compound, system, theory, remark, result
Ge (Fd-3m) doped with 1.56 at.% substitutional C (6.8×10²⁰ cm⁻³), "periodic charge-neutral doping, pristine r2SCAN lattice constants, SOC not included, using the L-valley conduction band edge", TASK on r²SCAN geometries, not checked against measurements, "position of the Γ conduction-band minimum relative to E_c before doping -0.077 eV; undoped-host conduction valley offset from the CBM at 0.81 along Γ→X 0.439 eV; energy shift upon doping of the conduction valley at 0.81 of the Γ–X distance, measured from the band edge -0.007 eV"
Ge (Fd-3m) doped with 0.781 at.% substitutional P (3.4×10²⁰ cm⁻³), "periodic charge-neutral doping, pristine r2SCAN lattice constants, SOC not included, using the L-valley conduction band edge", r2SCAN meta-GGA, not checked against measurements, "position of the Γ conduction-band minimum relative to E_c before doping -0.062 eV; doping-induced shift of the Γ valley relative to the conduction band edge -0.016 eV; undoped-host conduction valley offset from the CBM at 0.81 along Γ→X 0.346 eV; energy shift upon doping of the conduction valley at 0.81 of the Γ–X distance, measured from the band edge 0.006 eV"
Ge (Fd-3m) doped with 1.85 at.% substitutional B (8.1×10²⁰ cm⁻³), "periodic charge-neutral doping, pristine r2SCAN lattice constants, SOC not included, using the L-valley conduction band edge", TASK on r²SCAN geometries, not checked against measurements, "position of the Γ conduction-band minimum relative to E_c before doping -0.077 eV; doping-induced shift of the Γ valley relative to the conduction band edge -0.004 eV; undoped-host conduction valley offset from the CBM at 0.81 along Γ→X 0.439 eV; energy shift upon doping of the conduction valley at 0.81 of the Γ–X distance, measured from the band edge 0.006 eV"
Ge (Fd-3m) doped with 0.781 at.% substitutional Ga (3.4×10²⁰ cm⁻³), "periodic charge-neutral doping, pristine r2SCAN lattice constants, SOC not included, using the L-valley conduction band edge", LAK on r²SCAN geometries, not checked against measurements, "position of the Γ conduction-band minimum relative to E_c before doping 0.032 eV; doping-induced shift of the Γ valley relative to the conduction band edge 0.001 eV; undoped-host conduction valley offset from the CBM at 0.81 along Γ→X 0.301 eV; energy shift upon doping of the conduction valley at 0.81 of the Γ–X distance, measured from the band edge -0.002 eV"
Ge (Fd-3m) with Bi on 0.463% of the Ge sites (2.0×10²⁰ cm⁻³), "periodic array of neutral dopants, at the undoped r2SCAN lattice, no spin-orbit coupling, conduction band edge taken at L", TASK on r²SCAN geometries, not checked against measurements, "position of the Γ conduction-band minimum relative to E_c before doping -0.077 eV; doping-induced shift of the Γ valley relative to the conduction band edge 0.005 eV; undoped-host conduction valley offset from the CBM at 0.81 along Γ→X 0.439 eV; energy shift upon doping of the conduction valley at 0.81 of the Γ–X distance, measured from the band edge -0.011 eV"
Ge (Fd-3m) doped with 1.85 at.% substitutional Bi (8.1×10²⁰ cm⁻³), "periodic charge-neutral doping, pristine r2SCAN lattice constants, SOC not included, using the L-valley conduction band edge", LAK on r²SCAN geometries, not checked against measurements, "position of the Γ conduction-band minimum relative to E_c before doping 0.032 eV; doping-induced shift of the Γ valley relative to the conduction band edge 0.052 eV; undoped-host conduction valley offset from the CBM at 0.81 along Γ→X 0.300 eV; energy shift upon doping of the conduction valley at 0.81 of the Γ–X distance, measured from the band edge -0.035 eV"
diamond-cubic Ge (Fd-3m) with 3.12% of its atoms replaced by N (1.4×10²¹ cm⁻³), "periodic charge-neutral doping, pristine r2SCAN lattice constants, SOC not included, using the L-valley conduction band edge", HSE06 on r²SCAN geometries, not checked against measurements; its carriers are neither clearly free nor bound, position of the Γ conduction-band minimum relative to E_c before doping -0.047 eV; undoped-host conduction valley offset from the CBM at 0.81 along Γ→X 0.323 eV
Ge (Fd-3m) with Pb on 1.56% of the Ge sites (6.8×10²⁰ cm⁻³), "periodic array of neutral dopants, at the undoped r2SCAN lattice, no spin-orbit coupling, conduction band edge taken at L", TASK on r²SCAN geometries, not checked against measurements, "position of the Γ conduction-band minimum relative to E_c before doping -0.077 eV; doping-induced shift of the Γ valley relative to the conduction band edge 0.011 eV; undoped-host conduction valley offset from the CBM at 0.81 along Γ→X 0.439 eV; energy shift upon doping of the conduction valley at 0.81 of the Γ–X distance, measured from the band edge -0.004 eV"